First-principles data

LAK on r²SCAN geometries run on glassy InGaZnO4, In atom (bonded to 5 O; 3.01 Å from the defect) at an O vacancy with one H 2.3 Å away (charge -1; as H on metal; the missing O was bonded to 3 In and 1 Ga; the metals nearest to the vacant site are In at 1.9 Å, In at 1.9 Å, Ga at 2.1 Å, In at 2.6 Å and Ga at 3.6 Å) (remark: such values missed their lab check, which had only other elements; a learned potential made the glass; it may ionize in a larger cell; metals trap two of the electrons, and in HSE06 such forms are almost never as stable as charge +1) finished: ¹¹⁵In quadrupole coupling C_Q (eQV_zz/h) = -178 MHz